* IGZO (P2/m, No. 10), Cr atom occupying a Ga lattice site (CrGa), Ga and Zn ordered in rows, charge +1, spin 1, about Cs symmetry, nucleus: O with 1 Cr at 1.75 Å and 2 Zn at 2.04 Å, 1.75 Å from the atom with the most spin: HSE ¹⁷O A_iso 2.08 MHz, ¹⁷O dipolar hyperfine coupling T (A∥ = a_iso + 2T) -7.11 MHz, ¹⁷O nuclear quadrupole coupling e²Qq/h 5.52 MHz, nuclear quadrupole coupling asymmetry η 0.29, Voronoi spin population of the atom -0.005 electrons, PAW-sphere s spin population of the atom -0.001 electrons
* baddeleyite-type hafnium oxide, B interstitial (B_i), charge 0, spin 1/2, about C1 symmetry, nucleus: O with 1 B at 1.48 Å and 3 Hf at 2.10 to 2.21 Å, 1.48 Å from the atom with the most spin: HSE (remark: this charge is never the stable one) ¹⁷O A_iso -10.8 MHz, ¹⁷O dipolar hyperfine coupling T (A∥ = a_iso + 2T) -6.61 MHz, ¹⁷O nuclear quadrupole coupling e²Qq/h -3.02 MHz, nuclear quadrupole coupling asymmetry η 0.21, Voronoi spin population of the atom 0.052 electrons, PAW-sphere s spin population of the atom 0.001 electrons